Formula  Symmetry  Theory  Result
Se4 Ta3 V3  Amm2  vdW-DF3-opt1  D(E) averaged from about 0.4 eV below to about 0.4 eV above E_F 0.812 states/eV per atom; formation energy referenced to the I4/mmm phases of Ta3Se2 and V3Se2 23.91 meV atom⁻¹
Si8 Ta1 W3  P4/mmm  r2SCAN+SOC  D(E) averaged from about 0.4 eV below to about 0.4 eV above E_F 0.171 states/eV per atom
Ru1 Si2 Ti2  C2/m  HSE06  D(E) averaged from about 0.4 eV below to about 0.4 eV above E_F 0.501 states/eV per atom; highest Γ-point phonon frequency of the simulation cell 517.0 cm⁻¹
C1 Fe1 N2  R-3m  PBEsol  D(E) averaged from about 0.4 eV below to about 0.4 eV above E_F 0.430 states/eV per atom; highest Γ-point phonon frequency of the simulation cell 2014 cm⁻¹; maximum site-projected spin moment 3.155 μB